Simulation summary

amorphous In-Ga oxide (In:Ga = 1:1), In atom (bonded to 4 O and 1 H; to 5 O without the defect; 1.84 Å from the defect) at interstitial H (charge -1; as H on metal; nearest metals Ga at 1.7 Å, In at 1.8 Å, Ga at 2.7 Å, In at 3.1 Å and Ga at 3.3 Å)
functional: DFT-r2SCAN
remark: such values missed their lab check, which had only other elements; a learned potential made the glass; usually not the lowest form at this charge; includes a lasting rearrangement of the glass
¹¹⁵In quadrupole coupling C_Q (eQV_zz/h): -268 MHz
EFG asymmetry parameter η: 0.73

3-atom cobalt cluster adsorbed on the hydrogen-passivated Si0.5Ge0.5(100)-(2×1) surface (one H on every dimer atom), lowest-energy isomer located, incl. any surface reaction
functional: DFT-PBEsol
remark: the same calculation in r2SCAN+rVV10 missed its lab check; an atom lies within the surface; it reacts with the surface, and a lower structure may well be missing
energy released per atom when isolated adatoms aggregate into the cluster (positive if exothermic): 0.63 eV
excess energy per atom relative to the bulk metal: 0.78 eV